harmonic transition-state theory on r2SCAN+rVV10//rev-vdW-DF2 predicts that CH3N(C)CH2CH* → CH3N(C)CH2C* + H* on Al/Co-terminated CoAl(110) (remark: the same calculation in rev-vdW-DF2 missed its lab check on barriers; the energy of spin polarization is rev-vdW-DF2's; the program warned about an electronic state; the slab's lower magnetic state isn't used) has a log10 of the forward rate constant in s⁻¹ (200 °C) of 12.5, a log10 of the forward rate constant in s⁻¹ (300 °C) of 12.6, a log10 of the forward rate constant in s⁻¹ (400 °C) of 12.7 and a log10 of the backward rate constant in s⁻¹ (300 °C, per site at unit coverages) of 5.9.

harmonic transition-state theory on optB88-vdW//rev-vdW-DF2 gives IrH(PF3)3* → Ir(PF3)3* + H* on Al/Ir-terminated IrAl(110) (remark: the same calculation in rev-vdW-DF2 missed its lab check on barriers) a log10 of the forward rate constant in s⁻¹ (200 °C) of 12.8, a log10 of the forward rate constant in s⁻¹ (300 °C) of 12.9, a log10 of the forward rate constant in s⁻¹ (400 °C) of 12.9 and a log10 of the backward rate constant in s⁻¹ (300 °C, per site at unit coverages) of 10.6.

harmonic transition-state theory on r2SCAN+rVV10//rev-vdW-DF2 predicts that the surface reaction CH3OH_ads → CH3O_ads + H_ads on single-crystal Pt(111) (remark: the same calculation in rev-vdW-DF2 missed its lab check on barriers) has a log10 of the forward rate constant in s⁻¹ (200 °C) of 5.1, a log10 of the forward rate constant in s⁻¹ (300 °C) of 6.3, a log10 of the forward rate constant in s⁻¹ (400 °C) of 7.2, a log10 of the backward rate constant in s⁻¹ (300 °C, per site at unit coverages) of 8.3 and a log10 of the reaction probability per collision from the gas (300 °C) of -3.6.

harmonic transition-state theory on rev-vdW-DF2 gives the surface reaction CHCHCHCH_ads → CHCHCHC_ads + H_ads on single-crystal Ru(0001) (remark: this method missed its lab check on barriers) a log10 of the forward rate constant in s⁻¹ (200 °C) of 11.6, a log10 of the forward rate constant in s⁻¹ (300 °C) of 11.9, a log10 of the forward rate constant in s⁻¹ (400 °C) of 12.1 and a log10 of the backward rate constant in s⁻¹ (300 °C, per site at unit coverages) of 8.0.